Calculated properties

crystal & space group & system & theory & remark & result \\
\hline
monoclinic Ga$_{2}$O$_{3}$ & - & point defect $\mathrm{Ag_{Ga}}$, charge -1, spin 1/2, on the Ga site with 6 O at a mean 2.00 Å, about C1 symmetry, nucleus: O with 3 Ga at 1.85 to 2.07 Å and 1 Ag at 2.14 Å, 2.14 Å from the atom with the most spin & DFT-HSE06 & - & isotropic ¹⁷O hyperfine coupling a -55.4 MHz; axial ¹⁷O hyperfine coupling b (A∥ = a + 2b) -21.6 MHz; quadrupole coupling eQVzz/h of ¹⁷O -2.16 MHz; field-gradient asymmetry η 0.17; net spin on the atom (in its Voronoi cell) 0.125 electrons; net s spin on the atom (in its PAW sphere) 0.007 electrons \\
polar orthorhombic HfO$_{2}$ & Pca2$_{1}$, No. 29 & $\mathrm{F_{O}}$-$\mathrm{H_{i}}$ complex, charge -1, spin 1/2, on the O site with 3 Hf at a mean 2.10 Å, about C1 symmetry, nucleus: O with 3 Hf at 2.07 to 2.15 Å, 2.07 Å from the atom with the most spin & r2SCAN on HSE06 geometries & this charge is never the stable one; the electron may be partly the host's own; in a test radical the isotropic part was over 25% off the all-electron value & isotropic ¹⁷O hyperfine coupling a -14.1 MHz; axial ¹⁷O hyperfine coupling b (A∥ = a + 2b) -5.43 MHz \\
HfZrO$_{4}$ & Pc, No. 7 & $\mathrm{La_{Hf}}$-$\mathrm{Ta_{Hf}}$ complex, polar orthorhombic phase, Hf and Zr in alternate (001) planes, charge +1, spin 1/2, about C1 symmetry, nucleus: O with 1 O at 2.08 Å, 2 Hf at 2.21 to 2.25 Å and 2 Zr at 2.22 to 2.33 Å, 2.08 Å from the atom with the most spin & DFT-HSE06 & a lower, rearranged state exists & isotropic ¹⁷O hyperfine coupling a -70.5 MHz; axial ¹⁷O hyperfine coupling b (A∥ = a + 2b) -66.1 MHz; quadrupole coupling eQVzz/h of ¹⁷O -6.34 MHz; field-gradient asymmetry η 0.26; net spin on the atom (in its Voronoi cell) 0.403 electrons; net s spin on the atom (in its PAW sphere) 0.011 electrons \\
wurtzite ZnO & P63mc & Cu on Zn's site next to Sn on Zn's site, charge +2, spin 1/2, about C1 symmetry, nucleus: O with 1 Sn at 1.95 Å, 2 Zn at 2.04 Å and 1 Cu at 2.30 Å, 2.3 Å from the atom with the most spin & DD-PBE0 on HSE06 geometries & - & isotropic ¹⁷O hyperfine coupling a 2.69 MHz; axial ¹⁷O hyperfine coupling b (A∥ = a + 2b) -0.62 MHz; quadrupole coupling eQVzz/h of ¹⁷O -4.58 MHz; net spin on the atom (in its Voronoi cell) -0.001 electrons \\